r²SCAN gives intermetallic SrGa$_{2}$Al$_{2}$(110) [#139] a surface energy γ of 0.90 J/m^2. r²SCAN predicts that Sc$_{4}$SiTe$_{3}$(10$\bar{1}$) [#13] has a surface energy γ of 0.53 J/m^2. r²SCAN gives a (112) slab of calcium zinc silicide (Ca$_{2}$Zn$_{2}$Si$_{3}$) [#63] a surface energy γ of 0.73 J/m^2. r²SCAN predicts that the (211) surface of MnOs [Pm-3m] has a surface energy γ of 3.04 J/m^2. r²SCAN gives intermetallic CaCu$_{3}$Ga$_{2}$(100) [#65] a surface energy γ of 1.16 J/m^2. r²SCAN predicts that the (100) surface of BaSrPb2O6 [Pmn21] has a surface energy γ of 0.99 J/m^2. r²SCAN predicts that the (11-2) surface of Sr2RuTaO6 [P21/c] has a surface energy γ of 1.43 J/m^2. r2SCAN+rVV10 predicts that a (110) slab of palladium germanide (Pd$_{8}$Ge) [#139] has a surface energy γ of 1.85 J/m^2. r²SCAN gives Ca$_{4}$Al$_{2}$Si$_{2}$O$_{11}$(010) [#9] a surface energy γ of 1.43 J/m^2. r²SCAN gives InB$_{3}$O$_{6}$(11$\bar{1}$) [#5] a surface energy γ of 0.81 J/m^2. r²SCAN gives the (10-14) surface of Ca3Rh7B2 [R-3m] a surface energy γ of 1.57 J/m^2. r²SCAN gives intermetallic Pd$_{7}$Cu(100) [#225] a surface energy γ of 1.77 J/m^2. r2SCAN+rVV10 gives K$_{2}$Zn(NH$_{2}$)$_{4}$(100) [#2] a surface energy γ of 0.27 J/m^2. r²SCAN predicts that a (10$\bar{1}$1) slab of α-hexacelsian (BaAl$_{2}$Si$_{2}$O$_{8}$) has a surface energy γ of 0.92 J/m^2. r²SCAN gives the (100) surface of In2ZrSe3 [P21/m] a surface energy γ of 0.10 J/m^2. r²SCAN predicts that a (110) slab of calcium iron oxide (CaFe$_{2}$O$_{4}$) [#63] has a surface energy γ of 0.90 J/m^2. r²SCAN gives the (114) surface of TiVW2 [Immm] a surface energy γ of 3.03 J/m^2. r²SCAN predicts that a (011) slab of hafnium zinc tin antimonide (Hf$_{5}$ZnSnSb$_{2}$) [#63] has a surface energy γ of 1.53 J/m^2. GGA-PBEsol gives intermetallic MgIr$_{2}$(20$\bar{2}$1) [#194] a surface energy γ of 2.16 J/m^2. r²SCAN predicts that the (01-12) surface of Bi3O3S [R-3] has a surface energy γ of 0.20 J/m^2. r²SCAN predicts that a (110) slab of aluminum titanium oxide (AlTi$_{2}$O$_{5}$) [#12] has a surface energy γ of 1.03 J/m^2. r²SCAN gives a (1$\bar{1}$0) slab of calcium antimonide (CaSb$_{3}$) [#2] a surface energy γ of 0.36 J/m^2. r2SCAN+rVV10 gives the (10-10) surface of Zn3Al2Te6 [R3] (remark: may be polar) a surface energy γ of 0.53 J/m^2. r²SCAN gives the (11-20) surface of Zr6NiGa2 [P-62m] a surface energy γ of 1.73 J/m^2.